Computed values

| formula | symmetry | functional | atomic volume [Å^3/atom] |
|---|---|---|---|
| Hf₄SeS | P-6m2 | PBEsol | 19.6 |
| Zn3SnO | Pm-3m | PET-OMAD-S (machine-learned potential) | 15.3 |